Task: estimate the ωB97M-V//ωB97X-D3(BJ) result for gaseous V(O)Me⁻ (quartet, anion of: methyloxovanadium) (remark: the doublet is spin-contaminated, so the true gap may differ much).
Answer: doublet–quartet electronic energy gap (E_D − E_Q) 0.26 eV

Task: estimate the hybrid DFT (HSE06) result for Sb_{Mo} in 2H-MoSe2 (remark: this method missed its lab check).
Answer: acceptor ionization energy (-1/0) 0.48 eV and (-1/0) charge transition level below the CBM 0.94 eV

Q: What does r2SCAN on HSE06 geometries give for C_{i}-Ge_{Si} in Si (charge +1, spin 1/2, about Cs symmetry, nucleus: Si with 1 C at 1.85 Å and 3 Si at 2.34 to 2.45 Å, 1.85 Å from the atom with the most spin) (remark: sensitive to the k-mesh; rough, as it's sensitive to the k-mesh; the isotropic part lacks core polarization)?
A: The isotropic hyperfine constant a(²⁹Si) is 28.2 MHz and the anisotropic ²⁹Si hyperfine constant b (A∥ = a + 2b) is 0.66 MHz.

Task: estimate the rev-vdW-DF2 result for the band of the rock of CH3 bonded to In (mixed with the motion of the slab's own bonds; 4 modes per cell) at the reacting site after the step O-H* + InMe3 → O-InMe2* + CH4 on low-cristobalite SiO2(101) (single-silanol coverage: 4.9 nm⁻²) (computational cell 1.6 nm² in area) (remark: such values missed their lab check in r2SCAN+rVV10; the product may have lower forms; less sure, as it couples to atoms that were held).
Answer: intensity-weighted mean harmonic frequency 707 1/cm